First-principles data

* lithium borocarbide in P63/mmc, #194: AFQMC on cohesion (with the RPA's size correction) auxiliary-field QMC cohesive energy E_coh 5.49 eV/atom, relative correlation contribution to the cohesive energy 27 %
* Au3TaSe4 in P-43m, #215: r2SCAN+rVV10 crystallographic density D_x 8.30 g/cm3, energy above the convex hull of competing phases 112 meV atom⁻¹, cohesive energy per atom 4.11 eV/atom
* Ba4Fe3O8 in I4/mmm, #139: r2SCAN+U maximum local moment m_max 3.72 μ_B, magnetization 0.00 T, E(lowest non-FM order) − E(FM) -127 meV per magnetic atom
* NaTlBr2 in I41/amd, #141: r2SCAN+rVV10 formation energy from the elements -1.32 eV/atom